Computed values

extra Na atom in porous organosilicate glass (SiCOH) with two methyl groups to three Si, q = +1, mean over supercells / r2SCAN (remark: the glass is a bond-switching model; a saddle is unconfirmed) / Bader charge of Na (at the transition state of migration) 0.93 e / net spin moment (at the transition state of migration) 0 μB / distance from Na to its nearest atom (at the transition state of migration) 2.32 Å / strain energy of the glass (at the transition state of migration) 0.47 eV
amorphous Ta$_2$O$_5$ with 4.7 OH per 100 Å² of surface, MoO2Cl2 adsorbed on a full inhibitor layer of aniline (bound by aniline + OH* → C6H6N* + H2O; 3.9 per nm²), surface cell area 1.27 nm² / transition-state theory on optB88-vdW//r2SCAN+rVV10 (remark: not checked against measurements; one patch of a glass that a learned potential made; the slab has a lower form; with estimated vibrations) / log10 of the rate constant of molecular desorption in s⁻¹ (250 °C) 12.0 / log10 of the rate constant of molecular desorption in s⁻¹ (400 °C) 13.0